compound, space group, case, theory, result
Zr2RuZn, P4/mmm, -, PET-MAD-S 1.6 (machine-learned potential), bulk modulus B_0 117 GPa
beta-beryllium monoxide, -, "substitutional rhodium on the beryllium site, 1 of 16 replaced", DFT (PBEsol), energy of substitution 8.99 eV